{"formula": "CsBr (cesium bromide)", "sg": "P63/mmc", "case": "started as P63/mmc", "xc": "WC", "remark": "doubtful: it includes the strain energy of another functional's geometry", "E − E(CsCl-type) [meV atom⁻¹]": 7.91}